Ti4N (Pm-3m), on the lattice of Zr4N by SCAN => near-E<sub>F</sub> spin polarization -30.29 %, maximum spin magnetic moment on a single atom 0.982 μB
TiSi<sub>2</sub>C<sub>3</sub> (P3m1, #156) by DFT (r2SCAN) => lattice parameter a 3.146 Å, c 7.868 Å, crystallographic density D<sub>x</sub> 3.448 g/cm^3, average distance from each atom to its closest neighbor 1.912 Å
dicobalt silicide (Co<sub>2</sub>Si) (Fm-3m, #225), (001) biaxial strain, ε = +2% by DFT (PBEsol) => min. optical phonon freq. at Γ (imag. as negative) 228.5 cm⁻¹
scandium monogermanide (ScGe) (Cmcm, #63) by DFT (LDA) (remark: without LO-TO splitting) => ω<sub>max</sub>(Γ) 273 cm⁻¹
Au<sub>5</sub>Pb (R32, #155) by MACE-MPA-0 (machine-learned potential) => elastic stiffness c44 18.06 GPa, VRH Poisson's ratio 0.450, longitudinal acoustic velocity (polycrystalline average) 2.450 km/s, transverse sound velocity v<sub>t</sub> of the polycrystalline aggregate 0.739 km/s, elastic Debye temperature θ<sub>D</sub> 92.60 K
CsK2InCl4 (P2/m), on the lattice of RbK2InCl4 by TASK => calculated bandgap energy 5.30 eV
AlAsSiS (P3m1, #156) by SCAN+rVV10 => average volume per atom 22.6 Å³/atom
MgSnPAs (I2<sub>1</sub>2<sub>1</sub>2<sub>1</sub>, #24) by DFT (PBEsol) => calculated smallest direct gap 0.864 eV
HfTi<sub>4</sub>MoN<sub>6</sub> (P4/mmm, #123) by DFT (PBEsol) => elastic stiffness c33 636.3 GPa, elastic stiffness c44 123.2 GPa, VRH Poisson's ratio 0.268, longitudinal acoustic velocity (polycrystalline average) 8.157 km/s, transverse sound velocity v<sub>t</sub> of the polycrystalline aggregate 4.590 km/s, elastic Debye temperature θ<sub>D</sub> 710.3 K
Hf2TaNbC4 (I4/mmm) by DFT (PBEsol) => average volume per atom 11.5 Å³/atom
ordered HfS<sub>1.75</sub>Te<sub>0.25</sub> (Pm, #6) by rVV10 => average volume per atom 24.0 Å³/atom
ordered Ge<sub>0.25</sub>Si<sub>0.75</sub> (Cmme, #67) by hybrid DFT (HSE06) => heat of formation 0.12 eV/atom